DFT results

Task: estimate the LAK on r2SCAN geometries result for an In atom (neighbours O at 2.10, 2.19, 2.20 and 2.51 Å; nearest metal Zn at 2.97 Å; 2.39 Å from the defect) with the most spin in its sphere at an O vacancy holding one H (charge 0; as H on metal; the missing O was bonded to 1 In and 2 Ga; nearest metals Ga at 1.8 Å, Ga at 2.0 Å, In at 2.4 Å, Zn at 3.3 Å and In at 3.6 Å) in non-crystalline In–Ga–Zn oxide with [In]:[Ga]:[Zn] = 1:3:2 (remark: a learned potential made the glass; this form is never the stable one in HSE06).
Answer: s contribution to the local spin moment in the PAW sphere 0.212 electrons, p spin population ρp inside the atom's PAW sphere 0.080 electrons and net spin of d character in the atom's projector augmented-wave sphere 0.001 electrons